DFT results

When triclinic Au2InGaTe4 (#1) is calculated with CAM-B3LYP (remark: doubtful: it includes the strain energy of another functional's geometry), the E_mix (ref. AuGaTe2 and AuInTe2, both P1) is -31.42 meV/atom.